Simulation summary

At the RPBE on rescaled r²SCAN geometries level, a free-standing 0.64 nm diameter [111] nanowire of RhSi (P213) (20 atoms per repeat, as Rh10Si10, 300 K, current along the wire) (remark: not checked against measurements; gapped, so only thermal carriers conduct and the value is very unsure) shows a ballistic conductance of 0.333 G₀, a ballistic conductance normalised to cross-sectional area of 0.0796 ×10¹⁵ S/m², a (G<sub>bal</sub>/A)/(G<sub>bal</sub>/A)_bulk of 0.758 and an electrical conductivity normalized to the bulk value for the same constant relaxation time of 0.389.
According to PBEsol + non-self-consistent spin-orbit coupling on rescaled r²SCAN geometries, a freestanding nanowire (growth direction [100], diameter 0.76 nm) of W (#229) (9-atom repeat unit, axial transport at 300 K) (remark: not checked against measurements) has a ballistic conductance of 11.3 G₀, a ballistic conductance normalised to cross-sectional area of 1.96 ×10¹⁵ S/m², a (G<sub>bal</sub>/A)/(G<sub>bal</sub>/A)_bulk of 2.20 and an electrical conductivity normalized to the bulk value for the same constant relaxation time of 1.63.
At the RPBE on rescaled r²SCAN geometries level, a freestanding nanowire (growth direction [100], diameter 0.87 nm) of Au (#225) (14-atom repeat unit, axial transport at 300 K) (remark: not checked against measurements; partly reconstructed from the ideal cut) shows a ballistic conductance at E − E<sub>F</sub> = -0.2 eV of 6.54 G₀, a ballistic conductance at E − E<sub>F</sub> = -0.1 eV of 7.72 G₀, a ballistic conductance at E − E<sub>F</sub> = +0.1 eV of 7.37 G₀ and a ballistic conductance at E − E<sub>F</sub> = +0.2 eV of 3.35 G₀.
At the PBEsol level, a freestanding nanowire (growth direction [110], diameter 1.26 nm) of Pt (#225) (23-atom repeat unit, axial transport at 300 K) (remark: not checked against measurements) shows a ballistic conductance at E − E<sub>F</sub> = -0.2 eV of 21.0 G₀, a ballistic conductance at E − E<sub>F</sub> = -0.1 eV of 23.5 G₀, a ballistic conductance at E − E<sub>F</sub> = +0.1 eV of 21.7 G₀ and a ballistic conductance at E − E<sub>F</sub> = +0.2 eV of 21.8 G₀.